Simulation summary

## zinc-blende GaP, vacant P site paired with a Zn dopant on a Ga site (Va_P–Zn_Ga), charge +1, spin 1/2, about C3v symmetry, nucleus: P with 4 Ga at 2.32 to 2.39 Å, 2.32 Å from the atom with the most spin, mean of 3 alike
r²SCAN on HSE06 geometries results
remark: this charge is never the stable one; the isotropic part lacks core polarization
isotropic ³¹P hyperfine coupling constant: 15.0 MHz
axial hyperfine parameter b of phosphorus-31 (with A∥ = a + 2b): 8.21 MHz